Computed values

## GeCl₄ + CH₃CH(CH₃)OH → GeCl₃OCH(CH₃)₂ + HCl protolysis transition state in the gas phase, singlet pathway
ωB97X-D3(BJ) results
distance between the Ge and Cl atoms of the bond being broken: 2.76 Å
bond order (Mayer) of the Ge–Cl bond undergoing cleavage: 0.40
distance between the H and O atoms of the bond being broken: 1.13 Å
bond order (Mayer) of the H–O bond undergoing cleavage: 0.53
incipient Ge–O bond distance: 1.85 Å
Mayer bond index for the forming Ge-O bond: 0.77